With r2SCAN, we obtain for LaZrBi (P4/nmm, No. 129) an elastic stiffness coefficient c33 of 122.8 GPa, an elastic stiffness coefficient c44 of 30.00 GPa, a ν (Hill average) of 0.304, an aggregate compressional wave velocity V_P of 3.715 km s⁻¹, a transverse sound velocity v_t of the polycrystalline aggregate of 1.972 km s⁻¹ and a Debye temperature (elastic) of 212.2 K.

With PBEsol, we obtain for Rh₂Pd₃ (I4/mmm, No. 139) an elastic stiffness coefficient c33 of 310.9 GPa, an elastic stiffness coefficient c44 of 123.5 GPa, a ν (Hill average) of 0.325, an aggregate compressional wave velocity V_P of 5.423 km s⁻¹, a transverse sound velocity v_t of the polycrystalline aggregate of 2.763 km s⁻¹ and a Debye temperature (elastic) of 381.3 K.